Computed values

1. pristine (010) facet of Pnma NiSi (smallest lattice constant b), surface Ni atom (bonded to 4 Si, and to Cl of the adsorbate; 0.1 Å above the adsorbate-free surface's top heavy atom) beside reacted PCl3 (split into Cl2P (on Ni and Si) and Cl (on Si)), coverage = 0.89/nm2: r2SCAN on r2SCAN+rVV10 geometries (remark: the thin slab distorts; the surface is metastable, as it has a lower form; other products may be lower) ground-state partial charge on Ni from Bader analysis -0.37 e, Ni Bader charge (core-hole state, incl. hole charge) 0.02 e